Computed values

At the DD-PBE0 on HSE06 geometries level, a pair made of a silicon-on-hafnium substitution and a silicon-on-hafnium substitution in hafnium zirconate (HfZrO4) [Pc, #7] (polar orthorhombic phase, Hf and Zr in alternate (001) planes, charge -1, spin 1/2, about C1 symmetry, nucleus: Zr with 8 O at 2.15 to 2.62 Å, with the most spin) (remark: hardly checked against measurements for such a metal; this charge is never the stable one; the orbital term is left out, and may be large; the isotropic part lacks core polarization) shows a ⁹¹Zr anisotropic hyperfine coupling constant b (A∥ = a + 2b) of -20.2 MHz. At the r²SCAN+rVV10 level, the band of the antisymmetric N-H stretch of NH2 bonded to two Ru (one mode per cell) at the reacting site after the step NH3 → NH2* + H* (NH3 dissociates at a bond to H) on bare Ru(0001) (1.0 nm² cell) (remark: not checked against measurements; the product may have lower forms) shows a surface-normal component of the infrared intensity per cell of 0.1 km/mol. According to binary-encounter-Bethe (BEB) theory on G0W0 levels//ωB97X-D3(BJ), gaseous CF3CH2OH (name: 2,2,2-trifluoroethanol) (remark: not checked against measurements) has an electron-impact ionisation rate coefficient for Maxwellian electrons at kT = 2 eV of 4.1e-17 m³/s, an electron-impact ionisation rate coefficient for Maxwellian electrons at kT = 3 eV of 5.4e-16 m³/s, an electron-impact ionisation rate coefficient for Maxwellian electrons at kT = 5 eV of 5.4e-15 m³/s and an electron-impact ionisation rate coefficient for Maxwellian electrons at kT = 10 eV of 4.1e-14 m³/s. According to r²SCAN+rVV10, antipolar orthorhombic (Pbca) Hf0.5Zr0.5O2 with Ba on 3.12% of the cation sites and compensating vacancies on 1.56% of the O sites (clamped to the polar phase's (001) plane at +1% biaxial strain, in its own lowest orientation, one quasi-random Zr16Hf15BaO63 cell) has a V per cation of 33.84 Å3 and an average biaxial film stress σf (compressive negative) of 2.1 GPa. At the r²SCAN+rVV10 level, a free-standing Hf0.5Zr0.5O2 slab (parent phase: polar orthorhombic Pca21, orientation: (100), cation layers: 6) (polar axis c, Hf and Zr in alternate planes, 1×2 cell, bare, doped with 1 Ta for Hf and 1 N for O per 51 Å² cell, dopants in the outermost cation layer at the face with the lower vacuum level before doping) (remark: not checked against measurements; the doped film is only metastable) shows a mean effective co-ordination number of tantalum of 4.2, an average nearest-neighbor bond length of Ta of 1.915 Å, an average Bader charge of Ta of 2.73 e, an average number of cation neighbors of N of 4, an average nearest-neighbor bond length of N of 2.170 Å and an average Bader charge of N of -1.62 e. At the r²SCAN on r²SCAN+rVV10 geometries level, the reaction Sn-O + H2O → Sn-OH + H-O of one molecule with one Sn-O bond in SnO2 with an amorphous structure (mean over 3 typical bonds) (remark: barely checked against measurements; a learned potential made the glass; probably about 0.2 eV too low, to judge by coupled cluster on molecules; the search is unsure in glasses with a metal; many such bonds gave no path; at some sites the attacked bond doesn't fully break; at some sites it includes a lasting rearrangement of the glass) shows a saddle-point energy (isolated molecule + pristine glass taken as zero) of 2.17 eV. At the r²SCAN with semicore states level, an O atom (bonded to 3 In and 1 Ga at 1.97 to 2.22 Å) in a-In-Ga-O (cation ratio In:Ga = 2:1) (defect-free, quenched sample 3) (remark: such values missed their lab check; a learned potential made the glass) shows a ¹⁷O quadrupolar coupling constant C_Q of 1.61 MHz. According to DFT (r2SCAN), an O atom (bonded to 3 Ga; 3.00 Å from the defect) at an O vacancy with two H 3.4 and 5.8 Å away (charge +2; as one H on metal and a hydroxyl; the missing O was bonded to 2 Ga and 1 Zn; the metals nearest to the vacant site are Ga at 1.7 Å, Ga at 2.0 Å, Zn at 2.2 Å, Ga at 3.3 Å and Zn at 3.4 Å) in a-Ga-Zn-O (cation ratio Ga:Zn = 2:1) (remark: such values missed their lab check; a learned potential made the glass; includes a lasting rearrangement of the glass) has a ¹⁷O quadrupolar coupling constant C_Q of 4.37 MHz and an electric field gradient asymmetry parameter of 0.66. At the DFT-PBEsol level, the band of the symmetric Al-C stretch of CH3 bonded to Al (mixed with the rock of CH3 bonded to Al; the higher in wavenumber of 2 such; one mode per cell) at the reacting site after the step O-SiMe3* + Al2Me6 → O-Al2Me5* + SiMe4 (earlier: SiMe3(NMe2) binds at O-H and loses NMe2 as HNMe2) on hydroxylated α-cristobalite SiO2(101) (single silanols, 4.9 OH/nm²) (1.6 nm² cell) (remark: not checked against measurements; the product may have lower forms) shows a surface-normal component of the infrared intensity per cell of 2.8 km/mol. According to HSE06 on r²SCAN geometries, an O atom (bonded to 1 In, 1 Ga and 1 Zn; 3.51 Å from the defect) at an O vacancy holding two H (charge +2; as one H on metal and a hydroxyl; the missing O was bonded to 2 Ga and 1 Zn; nearest metals Ga at 1.9 Å, Ga at 2.2 Å, Zn at 2.6 Å, Ga at 3.0 Å and Ga at 3.6 Å) in amorphous In-Ga-Zn-O (In:Ga:Zn = 1:4:1) (remark: such values missed their lab check; a learned potential made the glass) has a ¹⁷O quadrupolar coupling constant C_Q of 6.07 MHz. According to HISS, a pair made of an oxygen interstitial and an aluminum-on-gallium substitution in indium gallium zinc oxide (InGaZnO4) [P2/m, #10] (with its cations ordered, net spin 0 μB at charge +2 and 1 μB at charge +1) (remark: one vibration describes it poorly; the carrier changes its orbital on the way; from an extrapolated curve; such barriers missed their lab check, and real ones can be far lower) has a Marcus activation energy for electron capture by the defect in charge state +2 of 0.06 eV and a Marcus hole-capture barrier, q = +1 of 0.60 eV. At the LAK ΔSCF on r²SCAN geometries level, an O atom (neighbours Zn at 1.98 Å (which has 4 O), In at 2.09 Å (4 O), In at 2.18 Å (6 O), In at 2.23 Å (6 O); 3.18 Å from the defect) at an O vacancy holding one H (charge +1; as H on metal; the missing O was bonded to 3 In and 1 Zn; nearest metals In at 2.1 Å, Zn at 2.4 Å, In at 2.6 Å, In at 2.7 Å and In at 3.0 Å) in a-In-Zn-O (cation ratio In:Zn = 2:1) (remark: not checked against measurements; a learned potential made the glass; includes a lasting rearrangement of the glass; without the cell's charged background, about 0.2 eV higher per unit of positive charge) shows an O 1s core-level binding energy shift relative to the O average in the defect-free film of 0.53 eV. According to DD-RSH-CAM, a titanium-on-gallium substitution in Ga3AlP4 [P-43m, #215] (an ordered alloy) (remark: less sure for a partly filled d or f shell; this method missed its lab check) has a charge-state transition level (+/0) referenced to the VBM of 0.60 eV, a donor ionization energy (+/0) of 1.77 eV, an acceptor ionization energy (0/-) of 1.75 eV and a charge-state transition level (0/-) under the CBM of 0.62 eV. According to hybrid DFT (HSE06), a manganese-on-aluminum substitution in aluminium nitride (AlN) (charge -1, spin 5/2, about C3v symmetry, nucleus: Al with 4 N at 1.84 to 1.91 Å, 3.12 Å from the atom with the most spin, mean of 6 alike) has a ²⁷Al CQ of -4.60 MHz, an asymmetry parameter η of 0.46, a spin-up minus spin-down electron count in the atom's Voronoi cell of 0.011 electrons, a net s-electron spin within the atom's projector augmented-wave sphere of 0.002 electrons, a p-orbital spin population in the atom's PAW sphere of 0.002 electrons and an atomic d spin population ρd (PAW sphere) of 0.002 electrons. At the RPBE on rescaled r²SCAN geometries level, the bound S–vacancy pair, with the vacancy on the Si site, in titanium disilicide (TiSi2) [Fddd, #70] (remark: not checked against measurements; the lowest interstitial has a host atom off its site, which may take a high barrier to reach) shows a common logarithm of the vacancy content per matrix atom that puts half of the S in S–vacancy complexes at 800 °C of -22.3. According to r²SCAN ΔSCF on r²SCAN+rVV10 geometries, a Zr atom (in C12H33N4Zr; bonded to 4 N, and to O of the surface) of reacted Zr(NEtMe)4 (turned into C12H33N4Zr (with H from the slab, on O)) on β-Si3N4(0001) termination carrying 6.0 OH + 6.0 NH per nm² (coverage 0.67 per nm²) (remark: not checked against measurements; the surface is metastable, as it has a lower form; other products may be lower; less sure for a transition metal in a compound) has a core-level Zr 3d5/2 binding-energy shift (relative to Zr bonded to 4 N in gaseous Zr(NEtMe)4) of 0.55 eV, an initial-state part of the Zr 3d5/2 shift (relative to Zr bonded to 4 N in gaseous Zr(NEtMe)4) of 1.32 eV and a final-state (screening) part of the Zr 3d5/2 shift (relative to Zr bonded to 4 N in gaseous Zr(NEtMe)4) of -0.77 eV. According to ωB97M-V/SMD//B3LYP-D4, the second intermediate in the aqueous cleavage of the Si-O bond of SiF-O at a corner of the cage Si4O6, whose other corners bear H (a cluster model of SiO2) by water (helped by H3PO4) (3 further explicit waters, etchant at 1 mol/L, associative path; at this point: adduct) has a Wiberg index of the scissile Si–O bond to the leaving group of 0.47, a net atomic charge of the silicon centre from intrinsic atomic orbitals of 1.91 e and a q_IAO(leaving O) of -1.00 e. At the DFT (r2SCAN) level, cleavage along a (100) plane doped with Cd at Cu sites in copper (Cu) [Fm-3m, #225] (3.92 Cd per nm² or 1 per 4 primitive cells of the plane, neutral cell, cut between atomic planes 1.79 Å apart, with Cd in the crystal before cleaving) shows a net Bader charge of cadmium of 0.19 e, a d_min(Cd-Cu) of 2.527 Å and an out-of-plane expansion at the sheet of 0.27 Å. At the DFT-PBEsol level, randomly distributed Ge_Al substitutional defects in nickel monoaluminide (NiAl) [Pm-3m, #221] (11.8 per 100 lattice sites, or 24% of the Al sites) shows a root mean square deviation (RMSD) of atomic positions from the lattice sites of 0.05 Å and a largest principal strain against the equal-volume perfect lattice in any cell, good to 2 points of 0.4 %. At the DFT (r2SCAN) level, Fe migration by the interstitial mechanism in Nb4N3 [I4/mmm] (remark: not checked against measurements) shows a migration energy for three-dimensional diffusion of 2.89 eV and a formation energy of the highest transition state for Fe migration, referenced to bulk Fe of 6.52 eV. According to DD-PBE0 on HSE06 geometries, a pair made of a zirconium-on-hafnium substitution and a titanium-on-hafnium substitution in polar orthorhombic hafnium(IV) oxide [Pca21, #29] (charge +1, spin 1/2, about C1 symmetry, nucleus: Ti with 7 O at 1.88 to 2.27 Å, part of the defect, 2.15 Å from the atom with the most spin) (remark: not checked against measurements; a lower, rearranged state exists; the electron may be partly the host's own) has a nuclear quadrupole coupling constant CQ of ⁴⁷Ti of 30.7 MHz. According to r²SCAN-D4/SMD//B3LYP-D4 with no outer waters, the aqueous conversion of [Sc(NH2O)(H2O)5]²⁺ (distorted pentagonal bipyramidal, singlet, ligand bound by 1 O on N and 1 amine N) to [Sc(NH2OH)(OH)(H2O)4]²⁺ (octahedral, singlet, ligand bound by 1 O on N, protonated at amine N) (balanced by liquid water; ligand, in any protonation state: hydroxylamine) (remark: not checked against measurements) has a Gibbs energy change under standard-state conditions at 25 °C of 17.4 kJ/mol. According to DFT (r2SCAN), H_i in a-In-W-O (In:W = 5:1) (mean over sites, Fermi level at the conduction band minimum, against ½H2) (remark: a learned potential made the glass; not checked against measurements; single trapped electrons weren't searched, and may be lower in hybrids) has a formation energy of the defect in the +1 charge state of -0.73 eV, a formation energy of the defect in the -1 charge state of 0.33 eV and a formation energy E_f of the -1 charge state (-1 state restricted to the hydride) of 1.02 eV. At the DFT (r2SCAN) level, a regular O atom near the interface of SiO2 on Si0.75Ge0.25(001) strained to Si (0.5 Å into the amorphous SiO2 from interface 1, total charge +1, reaction: H in a bond of the channel → H on the interface's O) (remark: one path at one site in one model; not checked against measurements) shows an activation energy of the reverse reaction of 1.25 eV. At the PW6B95-D3(BJ)//ωB97X-D3(BJ) level, Pt(CH3)2 + HF → PtH(CH3)2F (gas phase, oxidative addition) (remark: the same calculation in ωB97M-V missed its lab check on activation energies) shows an enthalpy of the singlet transition state relative to the separated reactants at 298 K of 53.0 kJ/mol. According to r²SCAN on HSE06 geometries, a pair made of substitutional tellurium and substitutional aluminum in elemental silicon (Si) (charge 0, spin 1/2, about C3v symmetry, nucleus: Si with 3 Si at 2.34 Å and 1 Te at 2.62 Å, with the most spin, mean of 3 alike) (remark: the cell is far too small for this state; the isotropic part lacks core polarization) has a Fermi-contact hyperfine coupling a for silicon-29 of -18.1 MHz and a silicon-29 dipolar hyperfine coupling constant (A∥ − A_iso)/2 of -9.28 MHz. According to LAK with a full core hole on r²SCAN geometries, an O atom (neighbours Zn at 2.00 Å (which has 5 O), Zn at 2.02 Å (4 O), Zn at 2.16 Å (5 O), In at 2.18 Å (5 O); 2.75 Å from the defect) at an O vacancy (charge 0; the missing O was bonded to 3 In; nearest metals In at 1.8 Å, In at 1.9 Å, In at 2.2 Å, Zn at 3.4 Å and Zn at 3.5 Å) in a-In-Zn-O (cation ratio In:Zn = 5:1) (remark: such values missed their lab check; a learned potential made the glass; it may ionize in a larger cell; includes a lasting rearrangement of the glass) has an oxygen K-edge absorption threshold shift ΔE relative to the same atom in the absence of the defect of -0.63 eV and an O K-edge XAS spectral centroid relative to that of the same atom in the absence of the defect of 0.04 eV. At the PBEsol on rescaled r²SCAN geometries level, carbon at an interstitial site in molybdenum monophosphide (MoP) [P-6m2, #187] (under 1 bar each of CH4 and H2, if no compound forms) (remark: not checked against measurements) shows a base-10 logarithm of the solid solubility of carbon at 100 °C in atoms per matrix atom of -58.6, a base-10 logarithm of the solid solubility of carbon at 400 °C in atoms per matrix atom of -30.2 and a base-10 logarithm of the solid solubility of carbon at 800 °C in atoms per matrix atom of -16.8. At the hybrid DFT (HSE06) level, a pair made of a magnesium-on-aluminum substitution and a gallium-on-aluminum substitution in alpha-aluminum(III) oxide [R-3c, #167] (charge 0, spin 1/2, about C1 symmetry, nucleus: O with 3 Al at 1.87 to 2.01 Å and 1 Ga at 1.89 Å, 2.85 Å from the atom with the most spin) shows a ¹⁷O A_iso of -0.22 MHz, a ¹⁷O anisotropic HFCC A_aniso (A∥ = A_iso + 2A_aniso) of -4.49 MHz, an eQV_zz/h at the ¹⁷O nucleus of -3.01 MHz, an asymmetry parameter η of 0.87, a spin-up minus spin-down electron count in the atom's Voronoi cell of 0.023 electrons and a p-orbital spin population in the atom's PAW sphere of 0.021 electrons. At the DD-PBE0 on HSE06 geometries level, a ruthenium-on-titanium substitution in rutile titanium(IV) oxide [P42/mnm, #136] (charge +1, spin 3/2, about D2h symmetry, nucleus: Ti with 6 O at 1.93 to 2.02 Å, 3.59 Å from the atom with the most spin, mean of 4 alike) (remark: hardly checked against measurements for such a metal) shows an isotropic HFCC of titanium-47 of -0.84 MHz and a ⁴⁷Ti anisotropic hyperfine coupling b (A∥ = a + 2b) of -0.18 MHz. According to RPBE, Mo at the coincidence interface of Cu(111) with Ta-terminated WC-type TaN(0001) (one solute atom per 0.66 nm², matched at 4:3 surface cells, rotated by 30°, TaN strained by -0.6% and -0.6%) (remark: the same calculation in r2SCAN missed its lab check; an idealized interface, with no sites tried inside the TaN; the conductor would break within itself first) has a Rice-Wang change in cleavage work per impurity atom (negative when embrittling), impurity left on the Cu side of the cleaved interface of 1.10 eV. At the TASK level, the complex of a regular Si–Si bond and added N close to the Si(001)–SiO2 interface (structural model 2) (1.9 Å into the Si from interface 1) (remark: one site in one model; the defect moves or rebonds away from this site; the same calculation in HSE06 missed its lab check) shows a +1/0 trap level above the silicon valence band edge of 0.63 eV.